At the r2SCAN level, orthorhombic Ca2 Cu1 (Pnma, No. 62) shows a r2SCAN square-wire resistivity ρ (w = 8 nm, T = 300 K, any SOC correction included) of 31.3 μΩ-cm, an electron Drude lifetime τ_D at room temperature from r2SCAN, with spin–orbit correction if any of 24.2 fs, a ρ_ph(77 K) from Ziman's formula (r2SCAN, with any SOC correction) of 3.22 μΩ-cm, an unscreened plasma frequency (r2SCAN, spin-orbit corrected where applicable) of 3.48 eV, a relative increase in electron-phonon resistivity with temperature at room temperature in r²SCAN (spin-orbit correction included, if any) of 0.349 % per K and a resistivity along the most resistive direction divided by that along the least resistive (r²SCAN, any spin-orbit correction included) of 1.22.

At the r2SCAN level, trigonal Mg3 O2 Sc9 (P-3m1, No. 164) shows a r2SCAN square-wire resistivity ρ (w = 8 nm, T = 300 K, any SOC correction included) of 94.1 μΩ-cm, an electron Drude lifetime τ_D at room temperature from r2SCAN, with spin–orbit correction if any of 12.2 fs, a ρ_ph(77 K) from Ziman's resistivity formula of 8.75 μΩ-cm, an unscreened plasma frequency (r2SCAN, spin-orbit corrected where applicable) of 2.21 eV, a relative increase in electron-phonon resistivity with temperature at room temperature in r²SCAN (spin-orbit correction included, if any) of 0.392 % per K and a resistivity along the most resistive direction divided by that along the least resistive (r²SCAN, any spin-orbit correction included) of 1.61.

At the r2SCAN level, Sc2Mg12N3 (P3m1) shows a r2SCAN square-wire resistivity ρ (w = 8 nm, T = 300 K, any SOC correction included) of 27.0 μΩ-cm, an electron Drude lifetime τ_D at room temperature from r2SCAN, with spin–orbit correction if any of 17.7 fs, a ρ_ph(77 K) from Ziman's formula (r2SCAN, with any SOC correction) of 2.45 μΩ-cm, an unscreened plasma frequency (r2SCAN, spin-orbit corrected where applicable) of 3.45 eV, a relative increase in electron-phonon resistivity with temperature at room temperature in r²SCAN (spin-orbit correction included, if any) of 0.399 % per K and a ratio of the resistivity along the least conductive direction to that along the most conductive of 40.65.

At the r2SCAN level, trigonal Al2 N2 Ti3 V1 (P3m1, No. 156) (spin-orbit: if heavy) shows a r2SCAN square-wire resistivity ρ (w = 8 nm, T = 300 K, any SOC correction included) of 34.9 μΩ-cm.

At the r2SCAN level, trigonal Ni1 Rh2 Y3 (P-3m1, No. 164) (spin-orbit: if heavy) shows a r2SCAN square-wire resistivity ρ (w = 8 nm, T = 300 K, any SOC correction included) of 24.2 μΩ-cm.

At the r2SCAN level, hexagonal Ge2 In1 Ni3 (P6/mmm, No. 191) (spin-orbit: if heavy) shows a r2SCAN square-wire resistivity ρ (w = 8 nm, T = 300 K, any SOC correction included) of 11.8 μΩ-cm.

At the r2SCAN level, rhombohedral C1 Ca1 Y1 (R3m, No. 160) (spin-orbit: if heavy) shows a r2SCAN square-wire resistivity ρ (w = 8 nm, T = 300 K, any SOC correction included) of 37.5 μΩ-cm.

At the r2SCAN level, cubic Rh1 Ru1 Sc1 Ti1 (F-43m, No. 216) (spin-orbit: if heavy) shows a r2SCAN square-wire resistivity ρ (w = 8 nm, T = 300 K, any SOC correction included) of 68.3 μΩ-cm.

According to r2SCAN, ScGaAl2 (P4/mmm) (spin-orbit: if heavy) has a r2SCAN square-wire resistivity ρ (w = 8 nm, T = 300 K, any SOC correction included) of 24.7 μΩ-cm.

According to r2SCAN, hexagonal C2 Cr3 N1 (P-62m, No. 189) (spin-orbit: if heavy) has a r2SCAN square-wire resistivity ρ (w = 8 nm, T = 300 K, any SOC correction included) of 9.3 μΩ-cm.

At the r2SCAN level, tetragonal Al1 Ni2 Si3 (P-4m2, No. 115) (spin-orbit: if heavy) shows a r2SCAN square-wire resistivity ρ (w = 8 nm, T = 300 K, any SOC correction included) of 18.9 μΩ-cm.

At the r2SCAN level, Cu7Zn2Al (Cmmm) (spin-orbit: if heavy) shows a r2SCAN square-wire resistivity ρ (w = 8 nm, T = 300 K, any SOC correction included) of 12.2 μΩ-cm.